Calculated properties

PBEsol predicts that CaSrSeS3 (Aem2, #39) has a CBM effective mass of 0.44 m_0.
PBEsol gives ZnCdMg2S3Te (Pm, #6) a CBM effective mass of 0.20 m_0.
PBEsol gives Zn2AgCuRb2S4 (C2/m, #12) a CBM effective mass of 0.35 m_0.
r2SCAN gives Zr2Cu4TeS5 (Cm, #8) (remark: doubtful: the gap is so narrow that the bands may be inverted) a CBM effective mass of 0.56 m_0.
r²SCAN+D3(BJ) predicts that Mo2WSn2S10 (Cm, #8) has a CBM effective mass of 1.37 m_0.
AK13 gives In2Al3P3Sb2 (Imm2, #44) (remark: doubtful) a CBM effective mass of 0.29 m_0.
TASK predicts that pyrochlore-type scandium disilicate (remark: doubtful) has a CBM effective mass of 3.63 m_0.
PBEsol gives SnCdCl6 (R-3, #148) a CBM effective mass of 0.45 m_0.
rVV10 predicts that a sheet of NiS2 (nickel disulfide) (P2_1/c, #14) (2-layer) has a CBM effective mass of 0.83 m_0.
PBEsol gives a sheet of In4SeS3 a CBM effective mass of 0.22 m_0.
r2SCAN predicts that PdBa2PH (P2_1/m, #11) has a CBM effective mass of 0.64 m_0.
PBEsol predicts that AgZn2GaSe4 (Fmm2) has a CBM effective mass of 0.07 m_0.
r2SCAN predicts that SnZrS4 (Imma, #74) has a CBM effective mass of 0.27 m_0.
PBEsol predicts that RuLiNa4O4 (C2, #5) (remark: doubtful) has a CBM effective mass of 6.58 m_0.
PBEsol predicts that MgAg2SiS4 (I-42m) has a CBM effective mass of 0.22 m_0.
MS-PBEl predicts that PtSnTiS4Se2 (Cm, #8) (remark: doubtful) has a CBM effective mass of 1.54 m_0.
r2SCAN gives GaPbF5 (C2/c, #15) (remark: doubtful: it relaxed to a cell whose proportions differ from the given one's by over 8%) a CBM effective mass of 0.68 m_0.
r2SCAN gives Mg4Te3S (Cm) a CBM effective mass of 0.29 m_0.
TM gives a sheet of Ga2Mg2S2Se3 (P-3m1, #164) (2-layer) a CBM effective mass of 0.14 m_0.
rVV10 predicts that a sheet of MgI2 (R-3m) (2 layers) has a CBM effective mass of 0.41 m_0.
r²SCAN+SOC predicts that HgCd2S2Se (Cmc2_1, #36) has a CBM effective mass of 0.09 m_0.
rev-vdW-DF2 predicts that CsRbPtC2 (P3m1) has a CBM effective mass of 0.35 m_0.
r2SCAN gives Cu2MgSiS2Se2 (Fmm2, #42) a CBM effective mass of 0.23 m_0.
r2SCAN predicts that KCsSiF2Br2Cl2 (F222, #22) has a CBM effective mass of 0.59 m_0.